Simulation summary

SrAu4Cd2 (I4/mmm) / r²SCAN / colour CIELAB (L*) 88 / colour CIELAB (a*) -5 / colour CIELAB (b*) 6 / colour CIELAB (C*) 8
C16H12Cl2N4Zn (P-1) / r2SCAN+rVV10 shifted to the HSE06 gap / onset of direct absorption at 1 per μm 3.12 eV / calculated onset above band gap 0.04 eV / onset of direct absorption at 10 per μm 3.57 eV / direct absorption at 589 nm 0.00 per μm / efficiency of an ideal solar cell 0.5 μm thick by direct absorption 3.2 %
calcium gallium germanide Ca2GaGe (P2_1/m) / r²SCAN / mean Bader basin volume (Ca) 15.6 Å³ / mean Bader basin volume (Ga) 33.6 Å³ / mean Bader basin volume (Ge) 36.7 Å³
YAgTe2 (P21/c) / r2SCAN+rVV10 / electrons per atom (filled shells, Ag 4d) 9.9 / band centre from the valence band top (filled shells, Ag 4d) -4.10 eV / electrons per atom (filled shells, Y 4d) 1.9 / electrons per atom (filled shells, Te 5s) 1.7 / band centre from the valence band top (filled shells, Te 5s) -10.96 eV / electrons per atom (filled shells, Te 5p) 4.7
Zr4NbAl3 (P4/mmm) / r²SCAN / mean Bader charge (Zr) 0.83 e / mean Bader charge (Nb) -0.68 e / mean Bader charge (Al) -0.88 e
PtSbTe (Pmn2_1) / r2SCAN+rVV10 / colour CIELAB (L*) 75 / colour CIELAB (a*) 0.00 / colour CIELAB (b*) -4 / colour CIELAB (C*) 4
barium strontium nickel oxide BaSrNiO4 (I4mm) / r2SCAN+U / mean Bader basin volume (Ba) 21.8 Å³ / mean Bader basin volume (Sr) 16.6 Å³ / mean Bader basin volume (Ni) 7.2 Å³ / mean Bader basin volume (O) 12.9 Å³
YbPt2Si (Pnma) / r²SCAN / states at the Fermi level 1.33 per eV per atom
Rb4TeSe (P4/mmm) / r2SCAN+rVV10 / energy above hull 13 meV/atom / cohesive energy 2.64 eV/atom / density 3.27 g/cm³ / formation energy with spin-orbit coupling -1.216 eV/atom
intermetallic Sc3RuPd2Ga3 (P-62m) / r²SCAN / bulk modulus 125 GPa
intermetallic CoRh4Zn2Sn (P4/mmm), 119Sn Mössbauer spectrum / r²SCAN / isomer shift against CaSnO3 or SnO2 (Sn) 1.27 mm/s / quadrupole splitting (Sn) -0.05 mm/s / field gradient Vzz (Sn) 0.64 ×10²¹ V/m² / field gradient's asymmetry (Sn) 0.00
lanthanum rhodium gallium antimonide LaRh2GaSb (P4/nmm) / r²SCAN / calculated band gap 0.00 eV